Q: What does HSE give for ZnMg2O3 [P3m1] (pressure: 3 GPa)?
A: The theoretical band gap Eg is 3.69 eV.

Task: estimate the HSE03 result for ZrTiHf2N4 [P2/m] (constrained to the Hf2TiNbN4 lattice).
Answer: DOS near EF (about ±0.2 eV) 0.323 states/eV per atom

Q: What does LDA give for AlHgSBr [P3m1]?
A: The atomic volume is 24.9 A^3/atom.

Task: estimate the GGA-PBEsol result for AlCuAg [I4mm].
Answer: B0 130 GPa

Q: What does PET-MAD-S 1.6 (machine-learned potential) give for CsBrF2 [P63/mmc] (remark: without LO-TO splitting)?
A: The maximum zone-center phonon frequency (no LO-TO splitting) is 491 1/cm.

Task: estimate the GGA-PBEsol result for Zn2TiMg [Fm-3m].
Answer: B0 91 GPa

Q: What does r²SCAN give for Zn2MgSrF8 [Cmmm]?
A: The lowest ω_opt(Γ) (< 0 if imaginary) is -35.90 1/cm, the average high-frequency dielectric constant is 2.194 and the polarization-averaged long-wavelength refractive index is 1.481.

Task: estimate the evGW@r²SCAN result for KScTe2 [P-421m].
Answer: theoretical band gap Eg 2.51 eV

Q: What does PET-OMAD-S (machine-learned potential) give for MgAg2Zn [Fm-3m] (remark: without LO-TO splitting)?
A: The maximum zone-center phonon frequency (no LO-TO splitting) is 249 1/cm.

Q: What does GGA-PBEsol give for BaGa2O4 [I41/a] (remark: doubtful)?
A: The harmonic mean of the directional hole effective masses is 3.543 m0.

Task: estimate the GGA-PBEsol result for Bi2Fe2O7 [C2/m] (remark: without LO-TO splitting).
Answer: maximum zone-center phonon frequency (no LO-TO splitting) 677 1/cm

Task: estimate the r²SCAN result for TiO (titanium monoxide) [P-62m] ((10-10) biaxial strain, ε∥ = -2.4%, ε⊥ = 0) (remark: without LO-TO splitting).
Answer: maximum zone-center phonon frequency (no LO-TO splitting) 627 1/cm

Task: estimate the GGA-PBEsol result for CuMgBa2 [R3m].
Answer: E_form 0.03 eV/atom

Q: What does r²SCAN give for Zn2TiSi [P4/mmm]?
A: The atomic volume is 14.0 A^3/atom.

Q: What does GGA-PBEsol give for ilmenite IrMnO3 (remark: not the ground state)?
A: The E_form is -0.99 eV/atom.

Task: estimate the LDA result for ZrHfSr2O6 [I4/m].
Answer: effective mass of electrons 0.65 m0